- In2TeSe (space group P-6m2): r2SCAN with spin-orbit coupling inversion energy by r2SCAN (negative if inverted) 0.33 eV
- AgBiO2 (space group R-3m): HSE lowest optical vibration at Γ -48 cm⁻¹, highest vibration at Γ, without the longitudinal shift 554 cm⁻¹
- Y3Sb5O12 (space group I-43m): HSE calculated least direct gap 4.26 eV, calculated band gap with spin-orbit coupling 4.23 eV
- LiGa2SbSe2 (space group I-4m2): HSE calculated least direct gap 0.87 eV, density 4.66 g/cm³